First-principles data

anatase (O$_2$Ti), Mn$_\text{Ti}$, in its lowest form at each charge | HSE06 (remark: an unsure charge correction; the supercell may bias an open shell's anisotropy; a doubtful electronic state; not checked against measurements) | ε(-1/-2) − E$_{VBM}$ at ΔV/V = +1.5% (hydrostatic): 3.054 eV | ε(-1/-2) − E$_{VBM}$ at +2% biaxial (001) strain: 3.075 eV | thermodynamic transition level ε(-1/-2) relative to the valence band maximum, uniaxial stress along [100] giving +1% strain: 3.178 eV
diamond cubic Si (Fd-3m), vacancy of Si next to interstitial F, in its lowest form at each charge | HSE06 (remark: it may have changed its form) | ε(+1/0) − E$_{VBM}$ at ΔV/V = +1.5% (hydrostatic): 0.430 eV | ε(+1/0) − E$_{VBM}$ at -2% (001) biaxial strain, lowest-energy orientation: 0.282 eV | Fermi level above E$_V$ at which the stable charge state changes between +1 and 0, for the lowest-energy defect orientation at -1% strain under uniaxial stress along [110]: 0.237 eV | Fermi level above E$_V$ at which the stable charge state changes between +1 and 0, for the lowest-energy defect orientation at +1% strain under uniaxial stress along [110]: 0.346 eV
Ge, Ru$_\text{Ge}$, in its lowest form at each charge | HSE06 (remark: a charge isn't stable at this strain) | ε(0/-1) − E$_{VBM}$ at ΔV/V = +1.5% (hydrostatic): 0.749 eV | ε(0/-1) − E$_{VBM}$ at +2% (001) biaxial strain, lowest-energy orientation: 0.500 eV | Fermi level above E$_V$ at which the stable charge state changes between 0 and -1, for the lowest-energy defect orientation at -1% strain under uniaxial stress along [110]: 0.675 eV | Fermi level above E$_V$ at which the stable charge state changes between 0 and -1, for the lowest-energy defect orientation at +1% strain under uniaxial stress along [110]: 0.659 eV